Calculated properties

Formula & Symmetry & System & Theory & Remark & Result \\
\hline
HfTaAl2 & Cmmm & - & DFT (PBEsol) & - & enthalpy of formation -0.28 eV per atom \\
MnRh2Al3 & P4/mmm, no. 123 & +3% biaxial strain parallel to (110) & DFT (PBEsol) & without LO-TO splitting & highest phonon wavenumber at q = 0 (without LO–TO splitting) 388 cm^-1 \\